First-principles data

Ti2AlC [P6_3/mmc], N_{i} defect, under 1 bar of N2, if no compound forms by r2SCAN+rVV10 on rescaled r2SCAN geometries (remark: not checked against measurements; beyond the dilute limit, so only a formal value) => log₁₀ ceq (dissolved N atoms per host atom, T = 100 °C) 16.4, log₁₀ ceq (dissolved N atoms per host atom, T = 400 °C) 6.8, log₁₀ ceq (dissolved N atoms per host atom, T = 800 °C) 2.5